strontium palladium oxide (Sr₂PdO₃) (space group Immm) was studied in DFT-HSE06, where its HSE06 Fermi surface complexity factor for electrons equals 9, its me* (HSE06, lightest direction) equals 0.18 m_e, its HSE06 electron effective mass along the heaviest direction equals 16.37 m_e, its minimum vertical separation between the two lowest conduction bands near the CBM (HSE06) equals 2.57 eV, its assured Fermi surface complexity factor for electrons from HSE06 equals 6.3 and its assured conduction-band density of states effective mass at the HSE06 level equals 1.69 m_e.
Within DFT-HSE06, ordered Mg₀.₇₅Zn₀.₂₅O (space group Pm3̄m) is found to have a HSE06 Fermi surface complexity factor for electrons of 1, a me* (HSE06, lightest direction) of 0.31 m_e, a HSE06 electron effective mass along the heaviest direction of 0.31 m_e, an assured Fermi surface complexity factor for electrons from HSE06 of 1, an assured conduction-band density of states effective mass at the HSE06 level of 0.30 m_e and a minimum vertical separation between the two lowest conduction bands near the CBM (HSE06, up to 5 eV) of 3.91 eV.
strontium scandium oxide (Sr₃Sc₄O₉) (space group R3) was studied in DFT-HSE06, where its HSE06 Fermi surface complexity factor for electrons equals 0.9, its me* (HSE06, lightest direction) equals 0.61 m_e, its HSE06 electron effective mass along the heaviest direction equals 0.96 m_e, its minimum vertical separation between the two lowest conduction bands near the CBM (HSE06) equals 0.67 eV, its assured Fermi surface complexity factor for electrons from HSE06 equals 0.9 and its assured conduction-band density of states effective mass at the HSE06 level equals 0.73 m_e.
Within DFT-HSE06, holmium scandium oxide (Ho₃ScO₆) (space group R3̄) (remark: without spin-orbit coupling) is found to have a HSE06 Fermi surface complexity factor for electrons of 1, a me* (HSE06, lightest direction) of 0.45 m_e, a HSE06 electron effective mass along the heaviest direction of 0.51 m_e, a minimum vertical separation between the two lowest conduction bands near the CBM (HSE06) of 0.46 eV, an assured Fermi surface complexity factor for electrons from HSE06 of 1 and an assured conduction-band density of states effective mass at the HSE06 level of 0.48 m_e.